Within harmonic transition-state theory on optB88-vdW//rev-vdW-DF2, the conversion of adsorbed Ir(acac)2 and adsorbed O to adsorbed Ir(CH3C(O)CC(CH3)O)(acac) and adsorbed OH on Ir(111) (acac: acetylacetonate) (remark: the same calculation in rev-vdW-DF2 missed its lab check on barriers; the barrier may be too low, as DFT didn't follow the whole path) is found to have a log10 of the forward reaction rate per site in s⁻¹ at unit coverages and 200 °C of -4.1, a log10 of the forward reaction rate per site in s⁻¹ at unit coverages and 300 °C of -1.3, a log10 of the forward reaction rate per site in s⁻¹ at unit coverages and 400 °C of 0.7 and a base-10 logarithm of the per-site reverse rate constant in s⁻¹ at 300 °C and unit coverages of -3.8. Within harmonic transition-state theory on RPBE//rev-vdW-DF2, the reaction Al(N(CH3)2)(CH3)* → Al(N(CH3)2)* + CH3* on W(110) is found to have a lg(k_fwd/s⁻¹) at 200 °C of 2.3, a lg(k_fwd/s⁻¹) at 300 °C of 3.9, a lg(k_fwd/s⁻¹) at 400 °C of 5.0 and a base-10 logarithm of the per-site reverse rate constant in s⁻¹ at 300 °C and unit coverages of 6.1. One Ar atom in amorphous hydrogenated silicon nitride (SiN:H) with 20 atomic percent hydrogen (simulation cell Si44N62H26) (one cell's bottleneck, 6 Si/6 N ring, center 1.03 Å from nearest undisplaced glass atom, min. contact Ar–H 2.16 Å) was studied in PBE0-D3(BJ) on r²SCAN+rVV10 geometries (remark: not checked against measurements; the glass is a bond-switching model), where its Ea for permeation (highest transition state on the easiest route through the glass vs. the free gas) equals 3.90 eV and its migration barrier from the lowest-energy site to the highest saddle point on the most favorable path through the glass equals 4.20 eV. Within r²SCAN+rVV10, polar o-phase (Pca21) HfO2 containing uncompensated O vacancies at a site concentration of 1.56% (in-plane lattice fixed to that of the (001)-oriented polar phase under -2% biaxial strain, own lowest-energy orientation, Hf32O63 supercell) is found to have an effective CN of Hf of 6.6, an average bond length lav of Hf of 2.129 Å, an effective CN of O of 3.4 and an average bond length lav of O of 2.128 Å. Within optB86b-vdW on r²SCAN geometries, diffusion of interstitial W in TiSi2 (titanium disilicide) in Fddd (c > b > a) (remark: not checked against measurements) is found to have an Em (3D) of 1.26 eV, an E_sol of W at the highest saddle point (μ_W = E_bulk) of 4.39 eV, a true interstitial energy above the ground-state configuration on a host lattice site of 0.31 eV and an Em for the direct interstitial mechanism, solute never residing on a host site of 0.96 eV. a free-standing (011) film of 8 cation layers cut from polar orthorhombic (Pca21) HfO2 (polar axis c, with 3 × (O added as a peroxide) on each face per 37 Å² cell) was studied in r²SCAN on r²SCAN+rVV10 geometries (remark: not checked against measurements), where its parent-crystal ΔE vs. bulk monoclinic (P21/c) equals 61.7 meV per cation and its vacuum level offset ΔE_vac (positive polar face minus negative polar face) equals -1.24 eV. Within RPBE//rev-vdW-DF2, Al(CH2CHCH2)(C2H5)* → Al(C2H5)* + CH2CHCH2* on Al/Rh-terminated RhAl(110) (remark: a bond is so stretched that an adsorbate may be little more than its pieces) is found to have a forward activation barrier from the adsorbed reactant of 0.25 eV. Within ωB97M-V/C-PCM//B3LYP-D4, the wet-etch step in which HF and H3O⁺ in water jointly break the Si-N bond of the SiCN cluster model Si(NH2)3-NHSi(CH3)3 (1 M pre-complexed etchant, +3 explicit H2O, associative route) (remark: this method missed its lab check) is found to have a ΔGRC relative to isolated reactants (T = 25 °C) of -52.0 kJ mol⁻¹, a Gibbs free energy change at 25 °C from the separated reactants to transition state 1 (Si-F bond-forming step) of -30.0 kJ mol⁻¹, a G(first intermediate, adduct) − G(separated reactants) at 25 °C of -117.2 kJ mol⁻¹, a ΔG of TS2 vs. separated reactants (Si–O formation, 25 °C) of -68.2 kJ mol⁻¹, a ΔG(IM2) relative to isolated reactants (adduct, T = 25 °C) of -95.9 kJ mol⁻¹ and a TS3 Gibbs energy vs. free reactants (2 H transfers, 25 °C) of -71.9 kJ mol⁻¹. Within DFT-r2SCAN, O adsorbed on L1_2-Al3Zr(111) (one atom per surface cell) (116 Å² surface supercell) is found to have an avg. Al-O bond length, deposit–substrate of 1.82 Å and an avg. Zr-O bond length, deposit–substrate of 2.13 Å. Within rev-vdW-DF2 with HSE06 band edges, Si on Al's site in ScAl7N8 in Cm (an ordered alloy, on the 4b site with 4 N neighbours at a mean 1.89 Å, with the pure elements as reservoirs) (remark: not checked against measurements) is found to have a formation energy with the Fermi level at midgap of 0.46 eV and a favored charge state for the Fermi level at the gap center of 1 e. The reaction O-H* + InCl3 → O-InCl2* + HCl (first ligand exchange) on hydroxylated rutile-SnO2(110) carrying 4.7 terminal OH nm⁻² and 4.7 bridging OH nm⁻² (1.29 nm² slab cell) was studied in r²SCAN+rVV10 (remark: not checked against measurements; sensitive to the slab's thickness), where its adsorption energy before reaction (negative if bound) equals -1.85 eV and its energy of reaction from isolated reactants to isolated products, at the best site identified equals -0.67 eV. A W atom (in F4HW; bonded to H and 4 F, and to 2 O of the surface) of the adsorbed product of the step O-WF5* + Si2H6 → O-WHF4* + SiH2(SiH3)F (earlier: WF6 binds at O-H and loses F as HF) on α-cristobalite SiO2(101) slab with single (Q3) silanols at a coverage of 4.9 nm⁻² (at a coverage of 0.61/nm²) was studied in r²SCAN on r²SCAN+rVV10 geometries (remark: the product may have lower forms; less sure, as electrons probably drifted into a level that the hole pulls down), where its Bader atomic charge q(W) in the core-hole final state, hole charge counted equals 2.85 e and its increase in the adsorbate's Bader electron population with the core hole (an overestimate of the charge transfer) equals 0.44.